Calculated properties

Experimentally, Sn (I41/amd) has a longitudinal speed of sound of 3300 m/s (293 K) and a transverse speed of sound of 1609 m/s. Experimentally, Sn (bct, I41/amd) has a Vickers hardness of 5 kgf/mm², or 0.049 GPa (annealed). Experimentally, Sn (phase not stated) has a Debye temperature of 195 K (calorimetric, low temperature). Experimentally, Sn (tetragonal, I41/amd) has a Poisson's ratio of 0.33 (298 K). GFN1-xTB (tight binding) predicts that Sn (P6_3/mmc, hexagonal) has a second-order elastic constant C44 of 17.01 GPa, a Poisson's ratio (Hill) of 0.354, an empirically predicted hardness HV of 2.840 GPa, an aggregate compressional wave velocity VP of 3.817 km/s, a polycrystalline transverse sound velocity of 1.814 km/s and a Debye temperature (elastic) of 186.6 K.

r²SCAN gives FeHf3Ir2 (P4/mmm, tetragonal) (+2.4% (001) biaxial strain, out-of-plane dimension fixed) (remark: doubtful) a magnetization M of 0.28 Bohr magnetons per atom.

PET-OMat-S (machine-learned potential) predicts that MnPtS2 (R-3m, rhombohedral) (remark: without LO-TO splitting) has a highest-frequency Γ mode without LO–TO splitting of 438 cm-1.

r²SCAN predicts that Ga3Mg2Pd2 (C2/m, monoclinic) has a calculated bandgap energy of 0.00 eV.

GGA-PBEsol gives LaNi (Cmcm, orthorhombic) (under biaxial strain of +1% in the (001) plane) an average volume per atom of 21.8 A^3/atom.

LAK gives CdHf2Mo (P4/mmm, tetragonal) an E_form of -0.09 eV/atom.

GFN1-xTB (tight binding) predicts that CSi5 (R32, rhombohedral) (under biaxial strain of +1% in the (0001) plane) has an E(ε) − E(0) of 2.395 meV per atom and an average of the two in-plane principal stresses (tension taken as positive) of 2.154 GPa.

GGA-PBEsol gives PbSnTe4Zn2 (Pmmm, orthorhombic) (remark: doubtful: the average over energy may be far from the value at the Fermi level itself, and can even change the other way) an electronic density of states near the Fermi level (within about 0.2 eV) of 0.276 states/eV per atom.

GGA-PBEsol predicts that CoFeMn (Pnma, orthorhombic) has an electronic density of states near the Fermi level (within about 0.4 eV) of 1.220 states/eV per atom, a G_Hill of 188.8 GPa, an aggregate Young's modulus Y (VRH) of 472.1 GPa, a Poisson's ratio (Hill) of 0.250, an aggregate compressional wave velocity VP of 7.747 km/s and a polycrystalline transverse sound velocity of 4.471 km/s.

r²SCAN+D3(BJ) gives Bi3InS6 (R3m, rhombohedral) an average volume per atom of 25.1 A^3/atom.

HSE12s predicts that hexagonal-diamond Ge (P6_3/mmc, hexagonal) (under biaxial strain of +1.5% in the (11-20) plane) has a calculated bandgap energy of 0.39 eV.

GGA-PBEsol gives Ag3KRb2Sb2 (R-3m, rhombohedral) (under biaxial strain of +1% in the (10-10) plane) an average volume per atom of 32.3 A^3/atom.

CHGNet 0.3.0 (machine-learned potential) gives SiSn (P-3m1, trigonal) an average volume per atom of 27.6 A^3/atom.

r²SCAN predicts that Fe3CoPt4 (P4/mmm) has an electronic density of states near the Fermi level (within about 0.2 eV) of 0.597 states/eV per atom, a near-EF spin polarization of -51.78 % and a max. atomic spin moment ms of 3.178 μ_B.

optB88-vdW predicts that C6Si3SnTi2 (P1, triclinic) (remark: doubtful: it includes the strain energy of another functional's geometry) has an E_form of 0.40 eV/atom.

HSE predicts that EuNi4Sb2 (P4_2/mnm, tetragonal) has a calculated bandgap energy of 0.00 eV.

HSE gives Ag2ZnBr2I2 (P1) a density ρ of 4.793 g cm⁻³, an avg. NN distance rNN of 2.586 Å, a cell parameter a of 6.107 Å, a b of 6.226 Å, a lattice parameter c of 7.583 Å and a mean Zn-site bond distance (CN = 4) of 2.538 Å.

r²SCAN gives HfOZr2 (C2, monoclinic) (pressurized to 6 GPa) an average volume per atom of 17.0 A^3/atom.

r²SCAN predicts that Co4Ir4Nb3Rh (P2/m, monoclinic) has an average volume per atom of 13.5 A^3/atom.

r²SCAN gives As4GaIn4P (R3m, rhombohedral) an average volume per atom of 26.8 A^3/atom.

TASK predicts that Ba5Bi2OSe (P4/mmm) (on the lattice of Ba5Bi2OTe) has an electron effective mass m* of 0.32 m_e.

Experiment gives unstrained O2Si (coesite, C2/c) a refractive index of 1.59 (mean of principal indices). HSE gives coesite (O2Si) (+2% (100) biaxial strain, out-of-plane dimension fixed) a threshold energy for strong absorption (10 per micrometer) of 9.215 eV, a reflectivity at 589 nm of 4.494 %, a n at 589 nm of 1.538, a 589 nm extinction coefficient of 0.000, a n at 193 nm of 1.641 and a 193 nm extinction coefficient of 0.000.

r²SCAN predicts that Rh3Cu7 (Cm) has an electronic density of states near the Fermi level (within about 0.2 eV) of 0.738 states/eV per atom.

PET-OMAD-S (machine-learned potential) predicts that D024 Pt3Ti (P6_3/mmc, hexagonal) (+1.5% (10-10) biaxial strain, out-of-plane dimension fixed) has an E(ε) − E(0) of 11.22 meV per atom and an average of the two in-plane principal stresses (tension taken as positive) of 7.741 GPa.

rSCAN gives a sheet of In3GaTe4 (remark: doubtful) an ionization potential of 5.69 eV.

PET-OMat-S (machine-learned potential) gives BiISr2 (P4/mmm, tetragonal) an E_form of -1.21 eV/atom.

r²SCAN gives Mo2NbO6Ti (R3, rhombohedral) (pressurized to 5 GPa) an electronic density of states near the Fermi level (within about 0.2 eV) of 0.242 states/eV per atom, a near-EF spin polarization of -81.58 % and a max. atomic spin moment ms of 1.779 μ_B.

GGA-PBEsol predicts that Cu2PtTi (P4/mmm, tetragonal) has a magnetization M of 0.06 Bohr magnetons per atom.

PBEsol+D3 predicts that La2PAs (P4/mmm) has an electronic density of states near the Fermi level (within about 0.2 eV) of 0.113 states/eV per atom.

rVV10 predicts that I2SeSr2 (R-3m, rhombohedral) has a calculated minimum direct energy gap of 3.123 eV.

SevenNet-0 (machine-learned potential) gives CaCu2Te2 (P-3m1) (remark: without LO-TO splitting) a highest-frequency Γ mode without LO–TO splitting of 154 cm-1.

M08-SO predicts that CdO7Si2Zr (C2, monoclinic) has a calculated minimum direct energy gap of 8.533 eV and a median optical transition energy of 15.46 eV.